{"compound": "NH₂/H-terminated Si(100)-(2×1) (one of each per dimer, all NH₂ on the same side of the dimer row)", "system": "band of the symmetric N-H stretch of NH2 bonded to Si (the higher in wavenumber of 2 such; one mode per cell) at the reacting site after the step N-H* + MoO2Cl2 → N-MoO2Cl* + HCl, cell area 1.2 nm²", "method": "rev-vdW-DF2", "remark": "the product may have lower forms", "average length of the stretching bonds [angstrom]": 1.022}
{"compound": "alpha-cristobalite SiO₂ (101) surface carrying 4.9 × 10¹⁴ single silanols/cm²", "system": "band of the O-H stretch of hydrogen-bonded OH bonded to Si (the higher in wavenumber of 2 such; one mode per cell) at the reacting site after the step O-SiH2I* + H2O → O-SiH2(OH)* + HI (earlier: SiH2I2 binds at O-H and loses I as HI), cell area 1.6 nm²", "method": "GGA-PBEsol", "remark": "the product may have lower forms", "average length of the stretching bonds [angstrom]": 0.992}